First-principles data

When [Sn(C3H2O4)2]²⁻(aq) (seesaw, singlet, ligand bound by 4 carboxyl O; ligand, in any protonation state: malonate) is calculated with B3LYP-D4/C-PCM with 12 explicit outer waters, the mean Sn–O_carboxyl distance is 2.279 angstrom, the count of donated hydrogen bonds to outer-sphere water is 0.00 and the number of H-bonds accepted by the solute from the outer waters is 8.